Simulation summary

r²SCAN gives an O atom (neighbours Ga at 1.83 Å (which has 4 O), Zn at 2.01 Å (4 O), Zn at 2.05 Å (5 O), Zn at 2.30 Å (5 O)) in amorphous InGaZnO4 (cooled at 3 K/ps) (defect-free, quenched sample 8) (remark: not checked against measurements; a learned potential made the glass) an O 1s XPS binding energy shift (initial-state approximation) referenced to the mean of all O sites in the defect-free film of -0.27 eV.